crystal  space group  functional  remark  result
tetragonal Ba2Hf2O7Sr  I4/mmm  rev-vdW-DF2  doubtful: it includes the strain energy of another functional's geometry  formation energy -3.50 eV/atom
monoclinic Ag2BaSeSiTe3  Cm  PBEsol  -  calculated band gap 0.16 eV